First-principles data

At the HSE06 level, polar orthorhombic (Pca21) HfO2 with Lu on 18.8% of the cation sites and compensating vacancies on 4.69% of the O sites (stress-free, one quasi-random Hf26Lu6O61 cell, single domain, axis 1 the long one and 3 along the polarization as counted from fluorite) (remark: not checked against measurements; the polar phase is strongly distorted; a more distorted form of the stress-free polar phase is lower) shows a piezoelectric tensor component e$_{33}$ of 0.19 C/m2, a piezoelectric tensor component e$_{31}$ of 0.60 C/m2, a piezoelectric tensor component e$_{32}$ of -0.13 C/m2, a piezoelectric tensor component e$_{15}$ of 0.30 C/m2 and a piezoelectric tensor component e$_{24}$ of 0.72 C/m2.